Relaxed structures from a DFT study of interstitial H in amorphous In-Sn-Zn oxide (In:Sn:Zn = 1:1:1)

They can include metastable forms and reference structures, such as a clean host or a free molecule. Learned potentials proposed many of the starting structures, and made any amorphous part.

A periodic cell (HIn20O90Sn20Zn20, charge +1), relaxed in HSE06:
151
Lattice="12.3879 0 0 0 12.3879 0 0 0 12.3879" pbc="T T T"
O 3.38 5.537 0.08
In 10.744 6.907 0.142
O 2.926 12.338 0.147
O 12.065 0.459 0.177
Sn 1.469 1.388 0.15
O 2.62 3.031 0.304
O 0.019 3.238 0.307
Sn 1.477 4.78 0.384
O 4.59 10.319 0.363
In 7.423 1.968 0.462
O 7.32 12.31 0.475
O 5.422 7.452 0.85
O 11.796 8.752 0.939
O 9.642 1.803 1.023
O 0.35 6.332 1.085
O 9.943 11.005 1.069
Sn 7.406 7.389 1.3
O 10.298 4.533 1.691
Sn 1.257 8.298 1.688
O 1.908 10.229 1.679
Sn 10.858 0.282 1.77
O 4.608 4.232 1.92
O 9.515 7.33 1.887
Zn 4.198 6.266 2.005
Zn 5.113 9.311 1.987
In 8.068 11.112 2.034
O 7.442 5.578 2.147
O 1.686 1.265 2.179
Zn 11.935 3.557 2.298
O 7.168 9.138 2.266
O 4.405 1.065 2.477
O 7.126 2.452 2.453
O 1.402 4.255 2.493
In 3.054 11.854 2.507
Zn 10.728 8.881 2.569
O 2.444 7.014 2.798
In 3.218 2.839 2.914
O 11.309 1.974 3.068
Zn 6.249 4.3 3.141
Sn 9.229 5.697 3.191
O 11.908 11.681 3.161
O 9.383 0.124 3.277
In 9.108 2.204 3.286
In 0.586 5.978 3.438
O 0.021 8.095 3.39
O 6.696 11.764 3.397
O 4.171 10.227 3.452
Sn 6.027 1.257 3.725
O 5.041 7.002 3.776
O 9.681 9.875 3.778
In 0.578 0.982 4.025
O 8.773 4.01 4.108
O 10.991 5.689 4.154
O 5.051 3.022 4.285
Zn 8.108 9.022 4.276
O 8.134 7.087 4.37
O 2.188 12.007 4.497
O 2.126 2.285 4.724
Sn 10.535 11.434 4.743
Zn 5.58 10.836 4.756
O 7.688 1.716 4.955
In 3.298 6.932 5.002
Zn 2.854 10.166 4.992
O 5.029 0.365 5.17
O 6.413 5.025 5.348
O 3.273 4.885 5.433
Sn 6.345 7.08 5.376
O 0.814 5.83 5.54
In 0.121 8.44 5.471
O 2.129 8.524 5.502
O 6.647 9.299 5.51
O 11.612 0.61 5.603
O 11.997 10.384 5.69
Sn 3.252 0.735 5.923
In 8.024 3.566 6.045
O 11.924 3.475 6.247
In 1.63 3.775 6.21
Sn 4.877 3.935 6.155
Sn 11.265 5.393 6.24
Zn 8.061 0.545 6.44
O 9.322 11.463 6.362
O 4.7 7.352 6.499
O 11.085 7.475 6.549
O 3.671 11.13 6.488
O 9.358 5.023 6.614
O 3.669 2.485 6.925
Zn 10.989 1.914 6.952
In 0.304 11.718 7.115
O 1.721 0.844 7.25
O 6.351 3.103 7.285
O 7.219 7.146 7.299
O 6.62 11.981 7.323
O 9.097 2.158 7.368
H 7.806 7.902 7.437
Zn 6.771 10.014 7.398
O 4.7 5.024 8.043
Zn 8.473 5.8 8.067
O 1.602 10.488 8.17
O 11.315 0.328 8.35
O 1.643 3.768 8.321
O 11.554 5.666 8.282
Zn 5.013 7.567 8.411
Sn 3.528 10.788 8.431
O 5.166 9.646 8.508
O 11.212 9.672 8.516
In 9.678 11.151 8.507
Sn 11.13 7.661 8.592
O 4.098 0.327 8.824
O 8.18 9.659 8.761
In 2.597 1.911 8.914
Sn 6.173 0.365 9.05
O 9.3 7.118 9.148
Sn 5.828 3.853 9.185
O 7.785 4.477 9.294
In 2.909 5.037 9.28
In 8.72 2.4 9.437
O 8.262 0.259 9.458
Zn 0.558 9.731 9.543
O 0.41 7.804 9.659
O 6.576 2.14 9.812
O 3.594 6.906 9.82
Zn 12.023 4.864 9.898
O 3.933 3.319 10.097
O 6.207 7.781 10.168
O 3.394 10.051 10.329
In 11.65 0.666 10.395
O 10.588 2.5 10.443
Sn 8.285 8.351 10.372
O 1.257 1.385 10.508
Zn 1.884 7.298 10.746
O 10.214 11.512 10.655
O 5.885 11.745 10.688
O 1.305 5.254 10.803
In 5.509 9.709 10.834
O 5.769 4.862 11.133
Zn 7.77 5.142 11.19
O 10.218 8.45 11.16
O 0.688 10.632 11.234
Zn 8.168 11.575 11.217
O 10.72 5.205 11.341
Zn 4.907 6.724 11.373
O 7.561 9.712 11.626
O 8.391 3.404 11.735
O 8.175 6.854 11.914
In 11.133 10.162 11.923
Sn 2.532 10.362 12.101
Sn 4.46 3.734 12.247
O 5.418 2.025 12.345
Sn 10.35 3.452 12.288
O 2.249 8.319 12.324
Zn 5.057 0.054 12.38

A periodic cell (HIn20O90Sn20Zn20, charge +1), relaxed in r2SCAN:
151
Lattice="12.3879 0 0 0 12.3879 0 0 0 12.3879" pbc="T T T"
O 3.434 5.536 0.107
O 12.075 0.446 0.178
Sn 1.472 1.408 0.18
In 10.727 6.791 0.159
O 2.937 12.351 0.179
O 0.037 3.239 0.341
In 7.469 1.89 0.356
O 2.659 3.035 0.354
Sn 1.511 4.791 0.399
O 4.625 10.35 0.362
O 7.36 12.22 0.469
O 5.421 7.556 0.772
O 11.803 8.733 0.934
O 9.659 1.83 0.973
Sn 7.455 7.775 0.993
O 0.357 6.32 1.117
O 9.966 10.964 1.109
O 10.221 4.67 1.579
Sn 1.257 8.296 1.7
O 1.895 10.241 1.688
Sn 10.846 0.295 1.754
O 4.72 4.228 1.902
Zn 4.267 6.294 1.927
O 9.469 7.438 1.873
Zn 5.116 9.42 2.072
In 8.079 11.145 2.141
O 1.665 1.281 2.206
O 7.195 5.986 2.243
Zn 11.848 3.671 2.284
O 7.139 2.346 2.368
O 7.123 9.217 2.372
O 1.402 4.251 2.514
Zn 10.722 8.965 2.531
In 3.023 11.89 2.527
O 4.367 1.115 2.575
O 2.492 7.002 2.777
H 6.55 6.421 2.891
In 3.226 2.915 2.955
O 11.26 2.079 3.087
Zn 6.376 4.145 3.067
Sn 9.163 5.871 3.228
O 11.919 11.734 3.162
O 9.382 0.177 3.273
In 9.1 2.283 3.281
O 12.368 8.065 3.389
In 0.575 5.972 3.457
O 4.171 10.314 3.506
O 6.679 11.762 3.534
O 5.188 6.954 3.73
Sn 6.027 1.256 3.755
O 9.648 9.911 3.763
O 8.402 4.144 3.898
In 0.553 1.061 4.036
O 10.943 5.554 4.124
O 5.135 3.094 4.29
Zn 8.065 9.071 4.303
O 8.18 7.142 4.515
O 2.155 12.037 4.548
Sn 10.548 11.444 4.742
O 2.124 2.315 4.753
In 3.32 6.942 4.878
O 7.739 1.754 4.952
Zn 2.803 10.181 4.979
Zn 5.53 10.919 5.023
O 5.086 0.524 5.335
O 3.242 4.879 5.347
O 2.105 8.52 5.392
Sn 6.337 7.162 5.529
In 0.105 8.399 5.502
O 6.617 9.329 5.526
O 11.627 0.616 5.624
O 6.431 5.107 5.595
O 0.767 5.84 5.559
O 12.01 10.368 5.659
Sn 3.236 0.774 5.943
In 7.966 3.583 6.075
Sn 4.849 3.979 6.163
O 11.901 3.454 6.259
In 1.613 3.806 6.265
Sn 11.218 5.381 6.266
Zn 8.029 0.493 6.403
O 3.768 11.097 6.428
O 9.346 11.453 6.365
O 4.555 7.391 6.452
O 9.282 5.072 6.575
O 11.033 7.464 6.564
Zn 10.976 1.893 6.971
O 3.559 2.582 6.964
In 0.324 11.68 7.102
O 1.749 0.801 7.315
O 9.088 2.155 7.329
O 6.265 2.975 7.27
O 6.713 11.76 7.309
O 6.992 7.405 7.447
Zn 6.917 9.632 7.516
Zn 8.252 6.035 7.871
O 4.689 5.037 8.058
O 1.66 10.415 8.089
O 11.588 5.63 8.277
O 11.343 0.3 8.357
O 1.544 3.783 8.422
Zn 5.093 7.44 8.366
Sn 3.592 10.725 8.385
O 11.224 9.66 8.518
In 9.697 11.159 8.508
Sn 11.153 7.617 8.636
O 5.191 9.543 8.553
O 4.174 0.278 8.816
Sn 6.262 0.271 8.996
In 2.623 1.892 8.955
O 7.754 4.509 9.149
O 9.3 7.059 9.093
O 8.149 9.814 9.113
Sn 5.825 3.783 9.153
In 2.918 5.045 9.305
O 8.338 0.293 9.414
In 8.746 2.431 9.403
O 0.531 7.804 9.542
Zn 0.601 9.73 9.501
O 6.584 2.074 9.819
Zn 12.164 4.68 9.786
O 3.649 6.915 9.841
O 3.933 3.288 10.105
O 6.291 7.715 10.256
O 3.402 10.078 10.333
In 11.681 0.612 10.406
O 10.673 2.49 10.372
Sn 8.355 8.248 10.382
O 1.28 1.39 10.533
Zn 1.912 7.317 10.737
O 10.179 11.482 10.7
O 6.088 11.594 10.667
O 1.344 5.276 10.824
In 5.486 9.597 10.829
Zn 7.79 5.115 11.039
O 5.801 4.812 11.125
O 10.325 8.357 11.096
O 10.84 5.16 11.236
O 0.681 10.665 11.181
Zn 8.182 11.493 11.19
Zn 4.915 6.679 11.383
O 8.416 3.359 11.603
O 8.347 6.691 11.907
In 11.145 10.116 11.914
O 7.637 9.361 11.968
Sn 2.523 10.385 12.101
Sn 10.384 3.457 12.201
O 5.427 1.918 12.337
Sn 4.512 3.677 12.254
O 2.249 8.332 12.319
Zn 5.133 12.336 12.346

A periodic cell (HIn20O90Sn20Zn20, charge +1), relaxed in HSE06:
151
Lattice="12.3879 0 0 0 12.3879 0 0 0 12.3879" pbc="T T T"
O 3.417 5.511 0.105
O 12.066 0.469 0.185
Sn 1.472 1.391 0.168
In 10.726 6.822 0.166
O 2.922 12.334 0.181
O 2.633 3.026 0.316
O 0.014 3.254 0.331
O 4.622 10.35 0.347
In 7.455 1.897 0.384
Sn 1.497 4.779 0.393
O 7.384 12.236 0.459
O 5.424 7.546 0.781
O 11.811 8.738 0.945
O 9.656 1.838 1.005
Sn 7.449 7.776 0.986
O 0.356 6.318 1.1
O 9.976 10.99 1.118
O 10.211 4.654 1.602
Sn 1.261 8.284 1.688
O 1.925 10.214 1.691
Sn 10.851 0.311 1.77
O 4.692 4.202 1.896
Zn 4.259 6.279 1.928
O 9.464 7.42 1.87
Zn 5.125 9.423 2.045
In 8.091 11.158 2.124
O 1.668 1.28 2.193
O 7.197 5.979 2.242
Zn 11.85 3.651 2.278
O 7.131 2.35 2.384
O 7.145 9.225 2.354
O 1.396 4.254 2.498
Zn 10.727 8.949 2.543
In 3.024 11.886 2.525
O 4.365 1.108 2.578
O 2.483 6.997 2.774
H 6.569 6.417 2.891
In 3.223 2.892 2.95
O 11.263 2.066 3.096
Zn 6.357 4.146 3.078
Sn 9.167 5.853 3.216
O 11.918 11.745 3.168
O 9.393 0.173 3.285
In 9.094 2.271 3.286
In 0.577 5.969 3.446
O 12.384 8.057 3.38
O 4.184 10.314 3.49
O 6.693 11.784 3.493
O 5.182 6.929 3.744
Sn 6.023 1.258 3.758
O 9.673 9.907 3.786
O 8.427 4.134 3.903
In 0.564 1.052 4.033
O 10.943 5.576 4.119
O 5.126 3.08 4.295
Zn 8.082 9.046 4.288
O 8.17 7.12 4.496
O 2.171 12.041 4.531
O 2.123 2.314 4.743
Sn 10.559 11.449 4.75
In 3.33 6.926 4.886
O 7.733 1.763 4.953
Zn 2.837 10.177 4.984
Zn 5.561 10.9 4.953
O 5.078 0.477 5.299
O 3.256 4.878 5.38
O 2.119 8.51 5.377
O 0.772 5.812 5.531
Sn 6.343 7.147 5.529
In 0.123 8.427 5.466
O 6.63 9.318 5.516
O 11.644 0.615 5.622
O 6.427 5.095 5.579
O 12.022 10.381 5.673
Sn 3.246 0.759 5.934
In 7.977 3.596 6.07
In 1.62 3.803 6.245
Sn 4.859 3.963 6.168
Sn 11.23 5.381 6.245
O 11.909 3.467 6.262
Zn 8.042 0.511 6.417
O 4.569 7.388 6.444
O 9.37 11.477 6.374
O 11.08 7.468 6.531
O 3.733 11.114 6.455
O 9.3 5.075 6.584
O 3.604 2.535 6.939
Zn 10.983 1.898 6.963
In 0.33 11.695 7.114
O 1.762 0.8 7.302
O 9.095 2.173 7.336
O 6.291 2.999 7.269
O 6.719 11.783 7.324
O 6.999 7.389 7.435
Zn 6.905 9.643 7.513
Zn 8.274 6.036 7.897
O 4.693 5.01 8.059
O 1.648 10.44 8.129
O 11.595 5.655 8.255
O 11.351 0.301 8.368
O 1.608 3.768 8.373
Zn 5.094 7.454 8.358
Sn 3.578 10.741 8.401
O 5.174 9.562 8.549
O 11.211 9.662 8.513
In 9.701 11.166 8.515
Sn 11.156 7.637 8.58
O 4.175 0.272 8.842
In 2.623 1.887 8.939
Sn 6.259 0.268 9.003
O 9.324 7.1 9.1
O 8.155 9.818 9.115
Sn 5.829 3.78 9.151
O 7.752 4.503 9.173
In 2.927 5.021 9.303
O 8.338 0.296 9.418
In 8.731 2.428 9.4
Zn 0.579 9.733 9.521
O 0.466 7.806 9.595
O 6.582 2.071 9.797
Zn 12.106 4.799 9.835
O 3.636 6.889 9.832
O 3.937 3.274 10.096
O 6.279 7.737 10.25
O 3.404 10.082 10.341
In 11.66 0.643 10.412
O 10.618 2.485 10.408
Sn 8.35 8.263 10.391
O 1.271 1.376 10.527
Zn 1.908 7.307 10.724
O 10.199 11.487 10.699
O 6.088 11.598 10.666
O 1.34 5.263 10.818
In 5.487 9.611 10.819
O 5.776 4.798 11.125
Zn 7.764 5.102 11.07
O 10.272 8.393 11.169
O 0.684 10.638 11.218
Zn 8.192 11.512 11.18
O 10.797 5.176 11.277
Zn 4.915 6.673 11.376
O 8.396 3.361 11.651
O 8.309 6.704 11.898
In 11.144 10.131 11.937
O 7.608 9.357 11.967
Sn 2.525 10.369 12.106
Sn 10.358 3.461 12.227
Sn 4.488 3.669 12.247
O 5.423 1.929 12.336
O 2.245 8.324 12.315
Zn 5.117 12.344 12.326

A periodic cell (HIn20O90Sn20Zn20, charge -1), relaxed in r2SCAN:
151
Lattice="12.3879 0 0 0 12.3879 0 0 0 12.3879" pbc="T T T"
Zn 5.124 0.011 0.011
O 3.439 5.552 0.014
Sn 1.496 1.377 0.147
O 2.97 12.328 0.148
O 12.08 0.445 0.16
O 2.662 3.004 0.165
In 10.736 6.867 0.19
In 7.453 1.976 0.442
O 0.033 3.242 0.413
Sn 1.538 4.775 0.38
O 4.618 10.298 0.401
O 7.292 12.298 0.514
O 5.424 7.448 0.846
O 11.782 8.746 0.946
O 9.625 1.789 0.955
O 9.912 10.974 1.044
O 0.339 6.302 1.12
Sn 7.406 7.399 1.304
Sn 10.839 0.245 1.737
O 10.27 4.563 1.72
Sn 1.246 8.279 1.716
O 1.903 10.229 1.686
O 4.713 4.242 1.846
O 9.494 7.371 1.917
Zn 4.191 6.243 1.985
Zn 5.1 9.273 2.072
In 8.041 11.08 2.076
O 1.713 1.255 2.17
O 7.453 5.582 2.186
O 7.131 9.129 2.321
Zn 11.954 3.59 2.391
O 1.766 4.327 2.367
O 4.427 1.086 2.468
O 7.165 2.488 2.452
In 3.084 11.854 2.497
Zn 10.73 8.861 2.604
O 2.437 7.001 2.799
In 3.245 2.888 2.906
O 11.298 1.897 2.965
O 11.901 11.633 3.143
Zn 6.232 4.362 3.16
O 9.358 0.117 3.263
In 9.133 2.218 3.296
Sn 9.193 5.758 3.287
In 0.493 5.864 3.448
O 0.019 8.076 3.385
O 4.171 10.254 3.488
O 6.668 11.754 3.461
Sn 6.045 1.273 3.719
O 5.017 7.017 3.732
O 9.634 9.873 3.762
H 12.242 4.11 3.892
In 0.568 0.975 3.988
O 8.921 4.01 4.204
O 5.035 3.049 4.251
O 10.843 6.101 4.331
Zn 8.065 9.032 4.313
O 8.052 7.111 4.429
O 2.178 12.006 4.494
O 2.094 2.28 4.739
Sn 10.532 11.417 4.732
In 3.194 6.942 4.911
Zn 5.527 10.9 4.923
O 7.698 1.724 4.964
Zn 2.8 10.161 4.972
O 5.052 0.467 5.234
O 6.385 5.038 5.316
O 3.197 4.867 5.364
Sn 6.247 7.131 5.434
In 0.047 8.341 5.501
O 2.053 8.556 5.474
O 6.587 9.335 5.495
O 11.612 0.617 5.591
O 0.747 5.939 5.612
O 11.978 10.343 5.679
Sn 3.226 0.758 5.918
In 8.02 3.584 6.091
Sn 4.828 3.961 6.123
In 1.541 3.81 6.199
O 11.831 3.53 6.317
Sn 11.166 5.48 6.337
Zn 8.016 0.492 6.408
O 4.503 7.381 6.437
O 3.733 11.106 6.431
O 9.336 11.458 6.365
O 9.255 5.102 6.716
O 11.002 7.547 6.717
O 3.618 2.52 6.937
Zn 10.968 1.908 6.951
In 0.293 11.671 7.109
O 6.299 3.075 7.236
O 1.713 0.809 7.27
O 6.695 11.813 7.336
O 9.078 2.139 7.369
O 6.918 7.351 7.366
Zn 6.903 9.643 7.457
Zn 8.21 6.1 7.928
O 4.677 5.055 7.996
O 1.656 10.462 8.128
O 11.321 0.344 8.337
O 1.58 3.757 8.337
Zn 5.066 7.475 8.337
O 11.566 5.677 8.368
Sn 3.596 10.74 8.391
O 5.203 9.572 8.532
In 9.68 11.184 8.528
O 11.239 9.72 8.592
O 4.146 0.3 8.791
Sn 11.104 7.671 8.765
In 2.624 1.902 8.907
Sn 6.239 0.315 9.018
O 8.185 9.755 8.954
Sn 5.83 3.855 9.132
O 7.765 4.544 9.187
O 9.243 7.07 9.197
In 2.879 5.049 9.253
In 8.742 2.469 9.445
O 8.316 0.304 9.498
Zn 0.629 9.752 9.535
O 0.499 7.836 9.644
O 6.581 2.133 9.764
O 3.619 6.905 9.802
Zn 12.014 4.671 9.879
O 3.949 3.325 10.042
O 6.249 7.752 10.259
O 3.419 10.053 10.332
In 11.66 0.683 10.388
O 10.708 2.6 10.393
Sn 8.301 8.334 10.431
O 1.276 1.372 10.495
O 10.222 11.534 10.695
O 5.963 11.704 10.689
O 1.285 5.233 10.799
Zn 1.913 7.279 10.759
In 5.529 9.669 10.854
O 5.821 4.853 11.094
Zn 7.829 5.172 11.071
O 10.321 8.394 11.085
O 0.722 10.64 11.232
O 10.74 5.201 11.338
Zn 8.169 11.541 11.251
Zn 4.912 6.702 11.37
O 8.424 3.395 11.632
O 7.609 9.661 11.768
In 11.162 10.143 11.905
O 8.263 6.806 11.955
Sn 2.56 10.343 12.114
Sn 4.514 3.722 12.208
O 5.451 1.987 12.305
Sn 10.375 3.473 12.315
O 2.261 8.292 12.343

A periodic cell (HIn20O90Sn20Zn20, charge -1), relaxed in HSE06:
151
Lattice="12.3879 0 0 0 12.3879 0 0 0 12.3879" pbc="T T T"
O 3.436 5.533 0.014
Sn 1.492 1.372 0.142
O 2.644 3 0.132
O 12.074 0.469 0.174
In 10.736 6.881 0.198
O 2.949 12.319 0.154
O 0.018 3.262 0.41
Sn 1.537 4.765 0.382
O 4.609 10.306 0.371
In 7.443 1.981 0.471
O 7.311 12.314 0.497
O 5.426 7.446 0.865
O 9.624 1.799 0.997
O 11.79 8.742 0.96
O 0.343 6.294 1.113
O 9.926 11.001 1.062
Sn 7.401 7.384 1.319
O 10.252 4.561 1.715
Sn 1.249 8.272 1.709
O 1.925 10.209 1.688
Sn 10.848 0.264 1.757
O 4.707 4.223 1.84
O 9.489 7.349 1.914
Zn 4.18 6.23 1.984
Zn 5.116 9.297 2.019
In 8.052 11.098 2.054
O 1.709 1.262 2.163
O 7.453 5.575 2.187
O 7.157 9.135 2.29
Zn 11.923 3.59 2.381
O 1.797 4.332 2.354
O 4.414 1.088 2.477
O 7.155 2.475 2.47
In 3.076 11.859 2.495
Zn 10.73 8.832 2.618
O 2.434 7.006 2.797
In 3.242 2.878 2.909
O 11.296 1.899 2.991
Zn 6.212 4.37 3.174
O 11.906 11.651 3.153
O 9.372 0.108 3.282
In 9.117 2.197 3.311
Sn 9.192 5.732 3.273
In 0.509 5.863 3.433
O 0.03 8.062 3.382
O 6.683 11.778 3.417
O 4.184 10.257 3.459
Sn 6.032 1.276 3.724
O 5.018 6.95 3.756
O 9.665 9.861 3.792
H 12.271 4.126 3.874
In 0.576 0.98 3.992
O 8.923 3.994 4.199
O 5.02 3.038 4.262
O 10.839 6.073 4.307
Zn 8.086 9.008 4.306
O 8.04 7.089 4.407
O 2.191 12.016 4.479
O 2.094 2.284 4.746
Sn 10.55 11.416 4.741
Zn 5.567 10.88 4.845
In 3.211 6.923 4.92
O 7.683 1.726 4.97
Zn 2.837 10.165 4.97
O 5.038 0.419 5.199
O 6.383 5.018 5.321
O 3.208 4.864 5.411
Sn 6.258 7.107 5.439
O 2.078 8.548 5.449
In 0.081 8.364 5.475
O 6.601 9.323 5.484
O 11.63 0.614 5.594
O 0.748 5.93 5.585
O 11.998 10.353 5.691
Sn 3.232 0.748 5.912
In 8.03 3.591 6.089
Sn 4.836 3.941 6.137
In 1.537 3.822 6.185
O 11.839 3.547 6.315
Sn 11.17 5.482 6.299
Zn 8.031 0.503 6.42
O 4.522 7.379 6.432
O 9.362 11.477 6.372
O 3.687 11.127 6.458
O 9.267 5.11 6.71
O 11.036 7.553 6.665
Zn 10.979 1.91 6.948
O 3.674 2.468 6.933
In 0.303 11.687 7.117
O 6.325 3.095 7.243
O 1.725 0.811 7.263
O 6.692 11.836 7.34
O 9.09 2.155 7.375
O 6.928 7.325 7.357
Zn 6.888 9.663 7.452
O 4.689 5.029 8.004
Zn 8.233 6.093 7.956
O 1.636 10.477 8.165
O 11.33 0.337 8.349
O 1.642 3.753 8.3
O 11.568 5.705 8.329
Zn 5.076 7.489 8.331
Sn 3.573 10.756 8.406
O 5.18 9.594 8.526
In 9.681 11.184 8.532
O 11.222 9.711 8.586
Sn 11.102 7.688 8.694
O 4.139 0.294 8.814
In 2.625 1.897 8.896
O 8.192 9.748 8.938
Sn 6.23 0.315 9.015
Sn 5.839 3.85 9.136
O 7.768 4.534 9.213
O 9.269 7.106 9.204
In 2.905 5.028 9.258
In 8.73 2.452 9.444
O 8.309 0.295 9.488
Zn 0.599 9.748 9.555
O 6.583 2.126 9.747
O 0.424 7.83 9.698
O 3.608 6.889 9.793
Zn 12.003 4.833 9.914
O 3.959 3.31 10.037
O 6.235 7.775 10.252
O 3.408 10.059 10.335
In 11.65 0.686 10.399
O 10.634 2.547 10.443
Sn 8.295 8.349 10.437
O 1.267 1.361 10.494
Zn 1.909 7.281 10.743
O 10.236 11.527 10.692
O 5.946 11.716 10.677
O 1.303 5.238 10.803
In 5.523 9.688 10.832
O 5.799 4.841 11.092
Zn 7.805 5.159 11.106
O 10.257 8.421 11.17
Zn 8.168 11.551 11.232
O 0.709 10.621 11.263
O 10.719 5.206 11.364
Zn 4.915 6.699 11.365
O 8.405 3.4 11.683
O 7.581 9.69 11.728
In 11.149 10.147 11.931
O 8.208 6.822 11.954
Sn 2.553 10.336 12.116
Sn 4.5 3.716 12.209
O 5.452 1.999 12.308
Sn 10.358 3.466 12.324
O 2.25 8.293 12.338
Zn 5.11 0.025 12.371

A periodic cell (HIn20O90Sn20Zn20, charge -1), relaxed in r2SCAN:
151
Lattice="12.3879 0 0 0 12.3879 0 0 0 12.3879" pbc="T T T"
Zn 5.119 0.011 0
O 3.418 5.55 0.04
Sn 1.495 1.397 0.148
O 2.983 12.372 0.135
O 12.125 0.4 0.164
O 2.683 3.021 0.346
O 0.041 3.196 0.311
In 10.805 6.811 0.313
In 7.47 1.914 0.417
Sn 1.522 4.769 0.379
O 4.615 10.327 0.384
O 7.225 12.244 0.505
O 9.624 1.462 0.638
O 0.531 6.454 0.828
O 5.436 7.427 0.878
O 11.831 8.766 0.864
O 9.952 10.803 1.123
Sn 7.425 7.378 1.348
H 9.675 3.834 1.357
Sn 10.812 0.188 1.684
Sn 1.282 8.317 1.668
O 1.874 10.292 1.656
O 4.664 4.274 1.898
O 9.468 7.483 1.938
Zn 4.167 6.288 2.009
Zn 5.088 9.291 2.046
In 8.006 11.064 2.052
O 1.687 1.263 2.178
Zn 11.954 3.567 2.253
O 11.015 5.289 2.316
O 7.576 5.591 2.288
O 7.099 9.131 2.341
O 7.216 2.477 2.422
Zn 10.694 9.11 2.434
O 4.402 1.107 2.479
O 1.432 4.294 2.48
In 3.074 11.866 2.503
O 2.383 6.979 2.791
O 11.244 1.971 2.912
In 3.208 2.913 2.914
O 11.864 11.656 3.142
O 9.342 0.14 3.22
Zn 6.238 4.433 3.176
O 12.352 8.171 3.289
In 9.123 2.242 3.352
In 0.318 6.011 3.422
Sn 9.307 5.934 3.465
O 4.14 10.249 3.477
O 6.669 11.763 3.47
Sn 6.045 1.286 3.697
O 4.963 7.008 3.761
O 9.629 9.878 3.828
In 0.538 0.974 3.962
O 5.078 3.059 4.228
O 9.079 4.08 4.224
Zn 8.019 9.093 4.331
O 8.027 7.178 4.511
O 2.14 11.995 4.495
O 2.072 2.278 4.708
O 10.843 6.414 4.668
Sn 10.477 11.461 4.742
In 3.095 6.901 4.929
Zn 5.488 10.911 4.929
O 7.704 1.77 4.959
Zn 2.748 10.112 4.957
O 5.046 0.481 5.216
O 3.247 4.821 5.31
O 6.404 5.063 5.313
Sn 6.176 7.159 5.447
In 12.257 8.376 5.42
O 1.912 8.525 5.406
O 0.791 5.781 5.511
O 6.532 9.342 5.508
O 11.583 0.655 5.566
O 11.898 10.374 5.7
Sn 3.219 0.737 5.897
In 8.054 3.642 6.082
Sn 4.858 3.941 6.11
In 1.567 3.794 6.162
O 11.829 3.54 6.295
Zn 7.993 0.532 6.424
O 4.417 7.391 6.445
O 3.731 11.077 6.382
O 9.31 11.493 6.387
Sn 11.225 5.5 6.504
O 9.286 5.127 6.777
O 3.642 2.489 6.906
O 11.21 7.545 6.95
Zn 10.976 1.926 6.963
In 0.287 11.682 7.093
O 1.707 0.806 7.248
O 6.332 3.095 7.224
O 9.081 2.151 7.345
O 6.664 11.805 7.295
O 6.847 7.355 7.38
Zn 6.89 9.628 7.469
Zn 8.163 6.121 7.92
O 4.649 5.028 7.987
O 1.654 10.434 8.057
O 11.323 0.327 8.34
O 1.608 3.731 8.281
Zn 5.005 7.468 8.347
Sn 3.587 10.729 8.35
O 11.559 5.62 8.528
O 5.184 9.562 8.522
In 9.673 11.16 8.54
O 4.124 0.288 8.744
O 11.216 9.707 8.755
In 2.633 1.903 8.884
Sn 6.21 0.298 8.978
Sn 11.109 7.638 8.972
O 8.162 9.742 8.975
Sn 5.809 3.858 9.139
O 7.73 4.555 9.173
In 2.848 5.042 9.248
O 9.197 7.052 9.206
In 8.701 2.444 9.399
O 8.296 0.292 9.452
Zn 0.699 9.712 9.498
O 6.522 2.108 9.717
O 3.614 6.878 9.83
O 0.534 7.824 9.77
Zn 11.97 4.518 9.98
O 3.925 3.328 10.079
O 10.775 2.6 10.293
O 6.216 7.762 10.269
O 3.409 10.105 10.302
In 11.699 0.63 10.392
O 1.297 1.4 10.495
Sn 8.266 8.295 10.457
O 10.18 11.554 10.736
O 5.957 11.705 10.662
O 1.292 5.123 10.779
In 5.508 9.676 10.844
Zn 1.927 7.218 10.878
O 5.828 4.844 11.124
Zn 7.872 5.125 11.069
O 10.321 8.285 11.09
O 0.72 10.684 11.168
Zn 8.129 11.533 11.218
O 10.69 5.145 11.45
Zn 4.931 6.695 11.389
O 8.382 3.251 11.461
O 7.606 9.655 11.772
In 11.159 10.087 11.797
O 8.208 6.769 11.974
Sn 2.552 10.401 12.083
Sn 10.329 3.293 12.207
Sn 4.515 3.73 12.231
O 5.454 1.997 12.329
O 2.388 8.364 12.348
